| compound | theory | E$_{form}$ [eV atom⁻¹] | experiment |
|---|---|---|---|
| c-hafnia | r²SCAN | -3.72 | HfO2 (monoclinic, P21/c): formation enthalpy -1113 kJ/mol (298 K) |